Simulation summary

orthorhombic ordered CdSe0.2Te0.8 (Imm2) by Stillinger-Weber (force field) → lowest q = 0 optical phonon frequency ν_opt (minus sign if imaginary) 46.72 1/cm
Cu3Ag (I4/mmm) by TM → near-Fermi-level density of states (DOS, window half-width ≈ 0.2 eV) 0.290 states/eV per atom, mean magnitude of the group velocity on the Fermi surface 10.94 10⁵ m/s
InBr2 (C2/m) by DFT (LDA) → V/N 32.6 Å3/atom
orthorhombic LiGaSeS (I212121), -0.75% biaxial strain in the (001) plane by HSEsol → calculated Eg^dir 3.710 eV, strain energy Es 0.329 meV/atom, average in-plane stress (tensile positive) -0.341 GPa